First-principles data

Within r2SCAN meta-GGA, O-site C with added H close to the a-Al$_{2}$O$_{3}$/a-InGaZn$_{4}$O$_{7}$ interface (0.3 Å deep in a-Al$_{2}$O$_{3}$, measured from interface 1) (remark: one site in one model; the passivant doesn't stay bonded at the defect; this method missed its lab check) is found to have a r(O-H) at charge +7 of 0.965 Å, a harmonic-approximation O-H stretch wavenumber ν̃ at q = +7 of 3764 cm-1, an anharmonic O–H stretch-mode frequency at charge state +7 of 3587 cm-1, a harmonic O-D stretch wavenumber at charge state +7 of 2740 cm-1 and an anharmonically corrected O-D stretch wavenumber for charge state +7 of 2646 cm-1. Within r2SCAN meta-GGA, O-site N with added H close to the a-Al$_{2}$O$_{3}$/a-In$_{3}$GaZn$_{2}$O$_{8}$ interface (2.4 Å deep in a-In$_{3}$GaZn$_{2}$O$_{8}$, measured from interface 1) (remark: one site in one model; the passivant doesn't stay bonded at the defect; its depth differs with its charge; this method missed its lab check) is found to have a r(O-H) at charge +6 of 0.994 Å, a harmonic-approximation O-H stretch wavenumber ν̃ at q = +6 of 3152 cm-1, an anharmonic O–H stretch-mode frequency at charge state +6 of 2786 cm-1, a harmonic O-D stretch wavenumber at charge state +6 of 2294 cm-1 and an anharmonically corrected O-D stretch wavenumber for charge state +6 of 2105 cm-1. V_Ga–2H near the a-Al$_{2}$O$_{3}$/a-InGaZnO$_{4}$ interface (2.2 Å deep in a-InGaZnO$_{4}$, measured from interface 1) was studied in r2SCAN meta-GGA (remark: one site in one model; this method missed its lab check), where its r(O-H) at charge +1 equals 0.996 Å, its harmonic-approximation O-H stretch wavenumber ν̃ at q = +1 equals 3122 cm-1, its anharmonic O–H stretch-mode frequency at charge state +1 equals 2755 cm-1, its harmonic O-D stretch wavenumber at charge state +1 equals 2273 cm-1 and its anharmonically corrected O-D stretch wavenumber for charge state +1 equals 2083 cm-1. Within r2SCAN meta-GGA, a Si dangling bond (backed by three C) with added OH near the interface of SiO2 on the polar faces of 4H-SiC (model 3) (0.7 Å from the SiO$_{2}$/4H-SiC(0001) Si-face interface (interface 1), on the 4H-SiC side) (remark: one site in one model; its depth differs with its charge; this method missed its lab check) is found to have a r(O-H) at charge 0 of 0.963 Å, a harmonic-approximation O-H stretch wavenumber ν̃ at q = 0 of 3806 cm-1, an anharmonic O–H stretch-mode frequency at charge state 0 of 3638 cm-1, a harmonic O-D stretch wavenumber at charge state 0 of 2770 cm-1 and an anharmonically corrected O-D stretch wavenumber for charge state 0 of 2681 cm-1. an O vacancy decorated with 2 H atoms in the interfacial region of SiO$_{2}$ on the polar faces of GaN (SiO$_{2}$/GaN interface #2 (N-polar, (000$\bar{1}$)), 1.4 Å on the amorphous SiO$_{2}$ side) was studied in r2SCAN meta-GGA (remark: one site in one model; this method missed its lab check), where its r(O-H) at charge +2 equals 1.017 Å, its harmonic-approximation O-H stretch wavenumber ν̃ at q = +2 equals 2743 cm-1, its anharmonic O–H stretch-mode frequency at charge state +2 equals 2267 cm-1, its harmonic O-D stretch wavenumber at charge state +2 equals 1997 cm-1 and its anharmonically corrected O-D stretch wavenumber for charge state +2 equals 1751 cm-1.